With r²SCAN on HSE06 geometries, we obtain for the H–Sc complex (Hᵢ–Sc_Zr) in monoclinic zirconia (charge -1, spin 1/2, about C1 symmetry, nucleus: Zr with 7 O at 2.09 to 2.26 Å, 3.35 Å from the atom with the most spin) (remark: not checked against measurements; this charge is never the stable one) an e²qQ/h (⁹¹Zr) of -18.6 MHz.